First-principles data

1. first transition state for H2O2 with an intact O-O bond cleaving the Hf-O linkage of Hf(OH)F2-OHf(OH)3, a HfO2 cluster model, in aqueous solution, 3 further explicit waters, etchant at 1 mol/L, a path on which the metal first binds the new group; at this point: Hf-O forms: B3LYP-D4/C-PCM d(Hf–O) for the bond to the leaving group 2.119 Å, imaginary frequency magnitude 104 cm-1, length of the partially formed Hf-O bond 3.000 Å, angle between the forming bond and the leaving-group bond 69 °
2. monoclinic HfO2 (space group P21/c), C on O's site next to Sc on Hf's site, charge 0, spin 1/2, on the O site with 3 Hf at a mean 2.08 Å, about C1 symmetry, nucleus: O with 4 Hf at 2.16 to 2.24 Å, 2.64 Å from the atom with the most spin: PBEsol on HSE06 geometries ¹⁷O A_iso -12.0 MHz, ¹⁷O dipolar hyperfine coupling T (A∥ = a_iso + 2T) -5.00 MHz, eQV_zz/h at the ¹⁷O nucleus -0.98 MHz, ∫(ρ↑ − ρ↓) dV over the atom's Voronoi cell 0.033 electrons
3. rhombohedral antimony(III) telluride, B(Te), at the 6c position, 3 × Sb at ⟨d⟩ = 3.00 Å: DD-RSH-CAM (remark: this method missed its lab check) highest stable charge state 0.00 e, lowest charge state that is stable -1 e
4. single Re atom on freestanding graphene with an alternating N/O-substituted divacancy of 4 rim atoms, initial adsorption site, periodic layer of 70 atoms per supercell: r2SCAN+rVV10 vacuum level on the atom's side minus Fermi level 4.15 eV